First-principles data

Crystal & Symmetry & Case & Method & a [Å] & b [Å] & c-axis length [Å] & Theoretical density [g cm⁻³] & ⟨d$_{NN}$⟩ [Å] & Shortest As nearest-neighbour distance [Å] \\
\hline
monoclinic indium gallium arsenide (InGaAs$_2$) & #8 & +0.8% axial strain in the [010] direction & PBEsol & 13.76 & 4.181 & 11.73 & 5.455 & 2.498 & 2.437 \\